| Compound | Space group | Theory | Polycrystalline P-wave velocity [km/s] | v_t (polycrystal) [km/s] | θ_D from the mean sound velocity [K] |
|---|---|---|---|---|---|
| SrSiAsP | I2₁2₁2₁ | HISS | 4.846 | 2.519 | 290.8 |
| NaTl2AlF6 | Fm-3m | SevenNet-l3i5 (machine-learned potential) | 3.215 | 1.646 | 221.8 |
| NaBi₂ | Fd3̄m | MACE-MPA-0 (machine-learned potential) | 2.368 | 0.999 | 103.7 |
| Zr3ScIn2Al2 | I4mm | PBEsol | 5.239 | 2.943 | 359.2 |